{"compound": "La2PtCu3Al4", "space_group": "No. 115", "system": "Si at the Al position (Si_Al) (site 2 of 3), 1 out of 16", "method": "DFT-r2SCAN", "energy of substitution [eV]": -0.20}
{"compound": "ThSi2-type yttrium disilicide(110)", "space_group": "No. 141", "system": "11.1 Å thick", "method": "DFT-r2SCAN", "D(E) averaged from about 0.2 eV below to about 0.2 eV above E_F [states/eV per atom]": 0.450}
{"compound": "Ag4In(10-11)", "space_group": "No. 166", "system": "7.7 Å thick", "method": "DFT-HSE06", "electron work function [eV]": 3.97}
{"compound": "Ta6NbMo", "space_group": "No. 65", "system": "W at the Mo position (W_Mo), 1 out of 4", "method": "HISS", "D(E) averaged from about 0.4 eV below to about 0.4 eV above E_F [states/eV per atom]": 0.926}
{"compound": "ZnPS3", "space_group": "R-3", "method": "SevenNet-l3i5+D3(BJ) (machine-learned potential)", "volume per atom [Å³ per atom]": 18.9}
{"compound": "RbMgCrF6(11-20)", "space_group": "No. 149", "system": "5.2 Å thick", "method": "PBEsol+U", "IP [eV]": 7.09}
{"compound": "LiCu2TaSe3S", "space_group": "No. 8", "method": "SevenNet-0 (machine-learned potential)", "polycrystalline transverse sound velocity [km/s]": 1.426, "θ_D^el [K]": 161.4}
{"compound": "LaPdZn2Si(100)", "space_group": "No. 44", "system": "8.5 Å thick", "method": "DFT-HSE06", "remark": "doubtful: it includes the strain energy of another functional's geometry", "specific surface energy [J m-2]": 1.09}
{"compound": "Sc3Rh4Cu", "space_group": "R-3m", "method": "SOGGA", "remark": "doubtful: it includes the strain energy of another functional's geometry", "formation energy [eV/atom]": -0.73}
{"compound": "PtTeSe4", "space_group": "No. 2", "system": "2D sheet, layer count 2", "method": "TM", "remark": "doubtful", "m_e* [m_0]": 0.46}
{"compound": "NbNi7", "space_group": "No. 187", "system": "neutral Nb antisite on the Ni site (Nb_Ni) (site 3 of 3), Nb-rich environment, 24 atoms per supercell", "method": "AM05", "remark": "doubtful: it includes the strain energy of another functional's geometry", "E_form [eV]": 0.18}
{"compound": "ordered Sn0.5Ge0.5", "space_group": "No. 8", "method": "DFT-HSE06", "D(E) averaged from about 0.4 eV below to about 0.4 eV above E_F [states/eV per atom]": 0.068}
{"compound": "In3GaAs2Sb2", "space_group": "Amm2", "method": "GAM", "K_0 [GPa]": 36}
{"compound": "Li2BaMnV2O8", "space_group": "P-3", "system": "neutral O vacancy (4-fold site), 42-atom cell", "method": "EV93", "total spin moment per cell [Bohr magnetons]": 15, "largest local magnetic moment (spin contribution) [Bohr magnetons]": 4.403}
{"compound": "Cu2PS4(101)", "space_group": "No. 121", "system": "13.8 Å thick", "method": "DFT-HSE06", "D(E) averaged from about 0.2 eV below to about 0.2 eV above E_F [states/eV per atom]": 0.645}
{"compound": "LaY5N6", "space_group": "C2/m", "method": "TASK", "remark": "doubtful", "m_e* [m_0]": 0.27}